{"formula": "methylated silica glass (SiCOH) with three Si atoms for every two methyl groups (simulation cell Si27C18O45H54)", "case": "one Cl2 molecule, transition-state structure in one cell's limiting constriction, whose centre lies 1.84 Å from the nearest atom of the undistorted network, shortest contact 2.53 Å from guest Cl to host H", "xc": "r2SCAN+rVV10", "remark": "the glass is a bond-switching model; for the intact gas, which may also react with the glass; a lower path may be missing", "harmonic wavenumber of the guest with the glass held still (highest mode) [cm-1]": 550, "harmonic wavenumber of the guest with the glass held still (2nd highest mode) [cm-1]": 180, "harmonic wavenumber of the guest with the glass held still (3rd highest mode) [cm-1]": 120, "harmonic wavenumber of the guest with the glass held still (4th highest mode) [cm-1]": 80, "harmonic wavenumber of the guest with the glass held still (5th highest mode) [cm-1]": 80}
{"formula": "non-crystalline SiC hydrogenated to 42 at.% H (cell formula Si40C44H60)", "case": "one CO2 molecule, lowest-energy interstitial site of one cell, centre 2.25 Å from the nearest pristine host atom, shortest contact with the host O···H 2.35 Å, static configuration", "xc": "r2SCAN+rVV10", "remark": "the glass is a bond-switching model; for the intact gas, which may also react with the glass", "harmonic wavenumber of the guest with the glass held still (highest mode) [cm-1]": 2400, "harmonic wavenumber of the guest with the glass held still (2nd highest mode) [cm-1]": 1350, "harmonic wavenumber of the guest with the glass held still (3rd highest mode) [cm-1]": 630, "harmonic wavenumber of the guest with the glass held still (4th highest mode) [cm-1]": 590, "harmonic wavenumber of the guest with the glass held still (5th highest mode) [cm-1]": 190, "harmonic wavenumber of the guest with the glass held still (6th highest mode) [cm-1]": 170}
{"formula": "Si36F8O68 model of FSG (SiOF) containing 7 atom % F", "case": "one H2O molecule, lowest-energy interstitial site of one cell, centre 2.54 Å from the nearest pristine host atom, shortest contact with the host H···F 2.00 Å, static configuration", "xc": "r2SCAN+rVV10", "remark": "the glass is a bond-switching model", "harmonic wavenumber of the guest with the glass held still (highest mode) [cm-1]": 3850, "harmonic wavenumber of the guest with the glass held still (2nd highest mode) [cm-1]": 3750, "harmonic wavenumber of the guest with the glass held still (3rd highest mode) [cm-1]": 1600, "harmonic wavenumber of the guest with the glass held still (4th highest mode) [cm-1]": 450, "harmonic wavenumber of the guest with the glass held still (5th highest mode) [cm-1]": 400, "harmonic wavenumber of the guest with the glass held still (6th highest mode) [cm-1]": 320}
{"formula": "amorphous Si42C10O64 cell representing H-free SiOC with 9 at.% C", "case": "one N2 molecule, lowest-energy interstitial site of one cell, centre 3.24 Å from the nearest pristine host atom, shortest contact with the host N···O 3.20 Å, static configuration", "xc": "r2SCAN+rVV10", "remark": "the glass is a bond-switching model; for the intact gas, which may also react with the glass", "harmonic wavenumber of the guest with the glass held still (highest mode) [cm-1]": 2490, "harmonic wavenumber of the guest with the glass held still (2nd highest mode) [cm-1]": 90, "harmonic wavenumber of the guest with the glass held still (3rd highest mode) [cm-1]": 60, "harmonic wavenumber of the guest with the glass held still (4th highest mode) [cm-1]": 60, "harmonic wavenumber of the guest with the glass held still (5th highest mode) [cm-1]": 50}
{"formula": "a-Si:H (10% H, H12Si108 cell)", "case": "one N2 molecule, at the barrier top, within the 11-membered silicon ring at a single cell's bottleneck, centred 1.28 Å from the nearest atom of the undeformed glass, tightest contact 2.22 Å from N to H", "xc": "r2SCAN+rVV10", "remark": "a learned potential made the glass; for the intact gas, which may also react with the glass; the gas is partly an ion, which semilocal DFT favours", "harmonic wavenumber of the guest with the glass held still (highest mode) [cm-1]": 2230, "harmonic wavenumber of the guest with the glass held still (2nd highest mode) [cm-1]": 320, "harmonic wavenumber of the guest with the glass held still (3rd highest mode) [cm-1]": 300, "harmonic wavenumber of the guest with the glass held still (4th highest mode) [cm-1]": 250, "harmonic wavenumber of the guest with the glass held still (5th highest mode) [cm-1]": 170}
{"formula": "non-crystalline HfSiO4", "case": "one Kr atom, transition state at the bottleneck of one cell, in a ring of 3 Hf, 4 Si and 7 O atoms, centered 1.6 Å from the nearest atom of the unperturbed glass, shortest contact Kr–O 2.69 Å", "xc": "r2SCAN+rVV10", "remark": "a learned potential made the glass", "harmonic wavenumber of the guest with the glass held still (highest mode) [cm-1]": 210, "harmonic wavenumber of the guest with the glass held still (2nd highest mode) [cm-1]": 100}
{"formula": "organosilicate glass (SiCOH) with 25% of its bridges as Si-CH2-Si (Si32C16O48H32 model)", "case": "one CH4 molecule, saddle point at one cell's diffusion bottleneck, centred 1.63 Å from the closest atom of the pristine glass, with a shortest contact of 1.97 Å (H–H)", "xc": "r2SCAN+rVV10", "remark": "the glass is a bond-switching model; one of the path's saddles is unconfirmed, so the barrier may be too low", "harmonic wavenumber of the guest with the glass held still (7th highest mode) [cm-1]": 1340, "harmonic wavenumber of the guest with the glass held still (8th highest mode) [cm-1]": 1330, "harmonic wavenumber of the guest with the glass held still (9th highest mode) [cm-1]": 1320, "harmonic wavenumber of the guest with the glass held still (10th highest mode) [cm-1]": 420, "harmonic wavenumber of the guest with the glass held still (11th highest mode) [cm-1]": 300, "harmonic wavenumber of the guest with the glass held still (12th highest mode) [cm-1]": 280}
{"formula": "Si32P4O74 model of phosphosilicate glass with one phosphorus atom per eight silicon atoms", "case": "one CH4 molecule, transition state at the bottleneck of one cell, in a ring of 9 Si, 1 P and 10 O atoms, centered 2.12 Å from the nearest atom of the unperturbed glass, shortest contact H–O 2.07 Å", "xc": "r2SCAN+rVV10", "remark": "the glass is a bond-switching model", "harmonic wavenumber of the guest with the glass held still (highest mode) [cm-1]": 3250, "harmonic wavenumber of the guest with the glass held still (2nd highest mode) [cm-1]": 3250, "harmonic wavenumber of the guest with the glass held still (3rd highest mode) [cm-1]": 3190, "harmonic wavenumber of the guest with the glass held still (4th highest mode) [cm-1]": 3070, "harmonic wavenumber of the guest with the glass held still (5th highest mode) [cm-1]": 1610, "harmonic wavenumber of the guest with the glass held still (6th highest mode) [cm-1]": 1570}
{"formula": "non-crystalline HfO2", "case": "one Kr atom, transition state with closest guest–host pair Kr···O at 2.47 Å, in one cell's bottleneck, bounded by a ring of 4 Hf plus 4 O and centred 1.99 Å from the nearest atom of the glass without the guest", "xc": "r2SCAN+rVV10", "remark": "a learned potential made the glass; bonds of the glass change; a lower path may be missing", "harmonic wavenumber of the guest with the glass held still (highest mode) [cm-1]": 270, "harmonic wavenumber of the guest with the glass held still (2nd highest mode) [cm-1]": 260}
{"formula": "a-SiCN:H (21 at.% H, Si46N32C26H28)", "case": "one CH4 molecule, lowest-energy interstitial site of one cell, centre 2.19 Å from the nearest pristine host atom, shortest nonbonded contact H···H 2.01 Å, static configuration", "xc": "r2SCAN+rVV10", "remark": "the glass is a bond-switching model; for the intact gas, which may also react with the glass", "harmonic wavenumber of the guest with the glass held still (highest mode) [cm-1]": 3130, "harmonic wavenumber of the guest with the glass held still (2nd highest mode) [cm-1]": 3100, "harmonic wavenumber of the guest with the glass held still (3rd highest mode) [cm-1]": 3090, "harmonic wavenumber of the guest with the glass held still (4th highest mode) [cm-1]": 2970, "harmonic wavenumber of the guest with the glass held still (5th highest mode) [cm-1]": 1550, "harmonic wavenumber of the guest with the glass held still (6th highest mode) [cm-1]": 1540}
{"formula": "amorphous SiO2", "case": "one N2 molecule, at one cell's bottleneck, in a ring of 9 Si and 9 O atoms, centred 2.23 Å from the nearest atom of the undisturbed glass, closest contact N to O 2.60 Å, at the transition state", "xc": "r2SCAN+rVV10", "remark": "a learned potential made the glass", "harmonic wavenumber of the guest with the glass held still (highest mode) [cm-1]": 2490, "harmonic wavenumber of the guest with the glass held still (2nd highest mode) [cm-1]": 300, "harmonic wavenumber of the guest with the glass held still (3rd highest mode) [cm-1]": 270, "harmonic wavenumber of the guest with the glass held still (4th highest mode) [cm-1]": 150, "harmonic wavenumber of the guest with the glass held still (5th highest mode) [cm-1]": 140}
{"formula": "amorphous silicon nitride with 20 at.% incorporated H (SiN:H, simulated as Si44N62H26)", "case": "one CH4 molecule, transition state with closest guest–host pair H···N at 1.86 Å, in one cell's bottleneck, bounded by a ring of 6 Si plus 6 N and centred 0.89 Å from the nearest atom of the glass without the guest", "xc": "r2SCAN+rVV10", "remark": "the glass is a bond-switching model", "harmonic wavenumber of the guest with the glass held still (7th highest mode) [cm-1]": 1340, "harmonic wavenumber of the guest with the glass held still (8th highest mode) [cm-1]": 1300, "harmonic wavenumber of the guest with the glass held still (9th highest mode) [cm-1]": 1160, "harmonic wavenumber of the guest with the glass held still (10th highest mode) [cm-1]": 620, "harmonic wavenumber of the guest with the glass held still (11th highest mode) [cm-1]": 580, "harmonic wavenumber of the guest with the glass held still (12th highest mode) [cm-1]": 490}